Crystal	Space group	Functional	Largest spin moment on one atom [μB]
Ag5CrSi2O8	C2	PBE+U	2.970